Computed values

BaCaSiO4(011) [P212121]
functional: r²SCAN
surface energy: 0.92 J/m²

CaHf2SnS6 [Pmc21]
functional: r2SCAN+rVV10
formation energy: -1.65 eV per atom